Simulation summary

C15 Pt2Ca(3 3 1) slab
functional: r²SCAN
surface energy: 1.44 J/m²

SnHfO4(0 2 1) slab (space group P2/c, No. 13)
functional: r²SCAN
surface energy: 1.55 J/m²

IrCaSr3O6(21-31) slab (space group R-3c, No. 167)
functional: r²SCAN
remark: may be polar
surface energy: 1.24 J/m²

Cu2ZnSnTe2Se2 (space group P1), (112) surface
functional: r²SCAN
remark: may be polar
surface energy: 0.39 J/m²